H/Ge(111) at a coverage of one H on every top-layer Ge atom, etch step (*Ge)3GeF + HF(g) → (*Ge)2GeF2 + *GeH (HF breaking the Ge-Ge back bond), periodic slab with a lateral area of 1.25 nm² by r2SCAN+rVV10 (remark: its k-points omit Γ, so the gap may be too wide) -> pre-reaction highest occupied energy level of the slab with respect to vacuum -4.99 eV, vacuum-aligned LUMO level of the starting slab -3.51 eV
gaseous ZrHF⁻, doublet, anion of: fluorohydridozirconium by r2SCAN-D4//ωB97X-D3(BJ) -> E$_{el}$(quartet) − E$_{el}$(doublet) 0.10 eV
α-cristobalite SiO$_{2}$ (101) with silanol number α$_{OH}$ = 4.9 nm⁻² (single silanols), C atom (in C6H15O3Si; bonded to 2 H, O and C; one of 3 alike) of the adsorbed product of the step O-H* + Si(OEt)4 → O-Si(OEt)3* + EtOH, surface concentration Γ = 0.61 nm⁻² by HSE06 ΔSCF on r2SCAN+rVV10 geometries (remark: not checked against measurements; the product may have lower forms) -> core-level C 1s binding-energy shift (relative to C bonded to 2 H, O and C in gaseous Si(OEt)4) 0.21 eV
COH* on Al-terminated Al$_{3}$Ta(110) by RPBE//rev-vdW-DF2 (remark: the same calculation in rev-vdW-DF2 missed its lab check) -> reaction energy to form it from the gases CH$_{4}$, H$_{2}$O and H$_{2}$ 2.98 eV
monoclinic ZrO$_{2}$ (P2$_{1}$/c, no. 14), point defect Sn$_{Zr}$, uncharged defects at 1E20/cm3, mean over crystal directions by PBEsol (partly with r2SCAN force constants) + T-matrix and Boltzmann transport (remark: the same calculation in r2SCAN missed its lab check; the host's anharmonic force constants fit less well than usual) -> k$_{L}$ (T = 200 K) 15.9 W/m-K, k$_{L}$ (T = 400 K) 7.58 W/m-K, k$_{L}$ (T = 600 K) 5.24 W/m-K
otherwise H-covered 4H-SiC(000-1) with bilayer steps, reaction SiCl2(g) + CH3* → CH2(SiHCl2)* (insertion in a surface bond) at a surface Si atom at a step's edge, a neighbouring Si bears H, 2.62 nm² cell by ωB97M-V//r2SCAN+rVV10 with a CCSD(T) cluster correction (remark: not checked against measurements) -> E$_{ads}$ before reaction (negative = bound) -0.58 eV, ΔE$_{rxn}$ from the separated reactants to the product -1.88 eV
O-vacancy defect near the Al$_{2}$O$_{3}$–In$_{0.5}$Ga$_{0.5}$As(001) (cation-terminated) interface, 0.8 Å into the amorphous Al2O3 from interface 2, the lower cation-terminated (001) face of In0.5Ga0.5As against Al2O3, at a site bonded to 1 Al + 1 Ga + 1 In by HSE06 hybrid DFT (remark: one site in one model; a metastable level; includes a wider rearrangement of the stack; a lower structure may be missing; this method missed its lab check; includes rebonding) -> vertical CTL from q = +2 to q = +1 with respect to the In$_{0.5}$Ga$_{0.5}$As VBM 1.08 eV, relaxation energy after the vertical transition from charge +2 to +1 0.73 eV, configuration-coordinate difference ΔQ between the +2 and +1 charge states 10.5 amu^½ Å
ZnInGaO$_{4}$ (R3m, no. 160), point defect Zr$_{In}$, ordered model, q = +1, n$_{def}$ = 1×10²⁰ cm⁻³, T = 300 K, BTE-RTA without phonon-carrier scattering by r2SCAN + T-matrix and Boltzmann transport (remark: this method missed its lab check on dopants that give free carriers; the defect's scattering is probably a little low; the change in the bonds probably reaches beyond the atoms calculated; the real, disordered material conducts heat much less well) -> vibrational frequency below which modes carry 50% of the phonon heat flux 1.7 THz, phonon mean free path at 50% cumulative thermal conductivity 200 nm
a-In–Ga–Zn–O with cation ratio In:Ga:Zn = 3:2:1, Ga atom (with a share of the trapped electrons; neighbours O at 1.88, 1.92 and 1.94 Å; nearest metal In at 2.62 Å; 2.08 Å from the defect) at an O vacancy holding one H (charge -1; as H on metal; the missing O was bonded to 2 In, 1 Ga and 1 Zn; nearest metals Ga at 2.1 Å, In at 2.1 Å, Zn at 2.4 Å, In at 2.5 Å and In at 3.6 Å) by HSE06 ΔSCF on r2SCAN geometries (remark: not checked against measurements; a learned potential made the glass; metals trap two of the electrons, and in HSE06 such forms are almost never as stable as charge +1; includes a lasting rearrangement of the glass; without the cell's charged background, about 0.2 eV higher per unit of positive charge) -> Ga 2p core-level binding energy shift relative to the Ga average in the defect-free film 0.06 eV
D022 Al3Ti(112) / 2.4 O atoms per nm² / D022 Al3Ti(112) junction, bottom layer named first, in-plane close-packed rows parallel, upper lead aligned with lower lead by DFT (PBEsol) (remark: the same calculation in r2SCAN missed its lab check; an idealized interface) -> W$_{sep}$ (weakest cleavage plane) 2.59 J m⁻²
La- and Nb-codoped o-HfO$_{2}$ (Pca2₁), La at 6.25% and Nb at 6.25% of the cation sublattice, (001) film, in-plane biaxial strain -2%, a single quasi-random Hf$_{28}$La$_{2}$Nb$_{2}$O$_{64}$ configuration by DFT (PBEsol) (remark: not checked against measurements) -> lattice constant a 5.147 Å, unit-cell dimension along the b axis 4.955 Å, unit-cell parameter c 5.152 Å
wurtzite Al$_{0.75}$Sc$_{0.25}$N alloyed with Zn and Hf at 4.17% and 4.17% of the cation sites, respectively, zero pressure, one Al$_{32}$Sc$_{12}$Hf$_{2}$Zn$_{2}$N$_{48}$ SQS by HSE06 hybrid DFT -> open-circuit LA velocity along c, v$_{L}$^D 8.49 km s⁻¹
CCHCHCHC* → CHCHCHC* + C* on Ru(10$\bar{1}$1) by harmonic transition-state theory on rev-vdW-DF2 (remark: this method missed its lab check on barriers) -> lg(k$_{fwd}$/s⁻¹) at 200 °C -0.8, lg(k$_{fwd}$/s⁻¹) at 300 °C 1.7, lg(k$_{fwd}$/s⁻¹) at 400 °C 3.4, log10 of the backward rate constant in site⁻¹ s⁻¹ at 300 °C and unit coverages -3.5
polar o-Hf$_{0.5}$Zr$_{0.5}$O$_{2}$ with 6.25% of the cations replaced by Y and 1.56% of the O sites left vacant as compensation, (111) film, -3% biaxial strain, one Hf$_{15}$Zr$_{15}$Y$_{2}$O$_{63}$ SQS, lowest-barrier unconstrained switching path found, 32 f.u. by r2SCAN+rVV10 (remark: the saddle is unconfirmed) -> volume per cation at the transition state 33.08 Å^3, calculated band gap (at the transition state) 4.38 eV
wurtzite Al$_{0.83}$Sc$_{0.17}$N with 16.7% Y on the cation sublattice, zero stress, one Al$_{32}$Sc$_{8}$Y$_{8}$N$_{48}$ SQS supercell, coherent switching path through the planar layered-hexagonal structure by DFT-LDA (remark: not checked against measurements) -> ferroelectric switching barrier 106.4 meV per formula unit, relative energy of the reversed state (initial state = 0, dopants not redistributed) -10.3 meV per formula unit
an isolated pair of neutral Ti and V atoms, lowest electronic state found, relative to the separate atoms by scalar-relativistic Hartree-Fock (remark: not checked against measurements) -> interaction energy at a separation of 0.5 Å 973.8 eV, interaction energy at a separation of 0.6 Å 538.3 eV, interaction energy at a separation of 0.7 Å 292.2 eV, interaction energy at a separation of 0.8 Å 171.4 eV, interaction energy at a separation of 0.9 Å 106.0 eV, interaction energy at a separation of 1 Å 66.93 eV